Simulation summary

| crystal | space group | system | theory | remark | result |
|---|---|---|---|---|---|
| cubic SrTiO₃ | Pm3̄m, #221 | cerium at the strontium position (Ce_{Sr}) | G₀W₀@r2SCAN + r2SCAN relaxation energies | less sure for a partly filled d or f shell; the host's gap is unsure; a doubtful quasiparticle; not converged with the cell's size; not checked against measurements | (2+/+) CTL above the VBM 1.56 eV |
| lone Ru adatom at an A step (square microfacet) of Ru(0001), with Si at every third step-edge site | - | - | transition-state theory on RPBE with PBEsol's prefactor | the same calculation in r2SCAN+rVV10 missed its lab check on barriers; functionals disagree on its spin; the added element's arrangement is assumed | k_hop,down per path (T = 25 °C) 6.8 s⁻¹; k_hop,down per path (T = 100 °C) 1400 s⁻¹; k_hop,down per path (T = 250 °C) 660000 s⁻¹; k_hop,down per path (T = 400 °C) 1.9e+07 s⁻¹ |